{"compound": "monoclinic ScHf₃Si₄", "space_group": "Pm", "method": "r²SCAN+rVV10", "V/N [Å³/atom]": 17}
{"compound": "Ti₄GeC₃ MAX phase", "method": "DFT (r2SCAN)", "incompressibility [GPa]": 201}
{"compound": "cubic Sr₃Ni₄Zn₄", "space_group": "I-43m", "method": "DFT (r2SCAN)", "incompressibility [GPa]": 68}
{"compound": "C", "space_group": "Fd-3m", "system": "In on C's site", "method": "the study of a defect (r²SCAN, against HSE06's band edges)", "defect formation energy E_f (EF at midgap, most favorable chemical potentials) [eV]": 14.48}
{"compound": "orthorhombic ZnAlAsSe", "space_group": "Pmm2", "system": "(001) slab", "method": "DFT (r2SCAN)", "remark": "may be polar", "surface energy [J m⁻²]": 0.8}
{"compound": "triclinic Na₄SiO₄", "space_group": "P-1", "method": "DFT (r2SCAN)", "incompressibility [GPa]": 65}
{"compound": "monoclinic Nb₅Se₂S₂", "space_group": "C2/m", "method": "DFT (r2SCAN)", "V/N [Å³/atom]": 18}
{"compound": "monoclinic VS₅", "space_group": "C2/c", "method": "r²SCAN+rVV10", "density [g/cm³]": 2.95, "energy above the convex hull of competing phases [meV/atom]": 86, "energy of cohesion [eV atom⁻¹]": 3.85, "electronic DOS g(EF) [per eV per atom]": 0.01}
{"compound": "rhombohedral GdBiS₃", "space_group": "R3c", "method": "r²SCAN+rVV10", "remark": "the magnetic order is undecided", "largest site-resolved magnetic moment [μB]": 6.96, "saturation magnetic polarisation Js [T]": 0.00, "energy gain of the FM state over the most stable alternative spin configuration [meV per magnetic atom]": 0.0}
{"compound": "orthorhombic LuBiS₃", "space_group": "Pnma", "method": "DFT (r2SCAN)", "heat of formation [eV atom⁻¹]": -1.3}
{"compound": "cubic Ni₄TiGeO₈", "space_group": "F-43m", "system": "neutral nickel vacancy", "method": "r²SCAN+U", "change in total supercell magnetisation on introducing a vacancy [μB]": 1.65}
{"compound": "ZnGa₂O₄ spinel", "method": "the Bethe-Salpeter equation (on r²SCAN's bands)", "BSE binding energy of the lowest singlet exciton [eV]": 0.240, "splitting between the lowest singlet and the lowest bright exciton [meV]": 0.000, "energy of the first non-dark singlet exciton relative to the lowest singlet [meV]": 0.000, "total oscillator strength of the first bright excitonic transition [per nm³]": 1.57, "oscillator strength of the first bright exciton along its strongest polarization direction [per nm³]": 1.6, "exciton singlet–triplet splitting [meV]": 19.2}
{"compound": "LiNbO3-type MgTiO₃", "method": "DFT (r2SCAN)", "r2SCAN electronic dielectric constant": 4.69}
{"compound": "orthorhombic Li₂SiOS₂", "space_group": "Cmc2₁", "method": "hybrid DFT (HSE06)", "theoretical band gap Eg [eV]": 4.7}
{"compound": "triclinic FeGeSi₃₀", "space_group": "P1", "system": "(21-1) slab, nonmagnetic calculation", "method": "DFT (r2SCAN)", "remark": "may be polar", "surface energy [J m⁻²]": 1.5}
{"compound": "rhombohedral Bi₂SeS₂", "space_group": "R-3m", "method": "hybrid DFT (HSE06)", "theoretical min. direct gap [eV]": 1.22}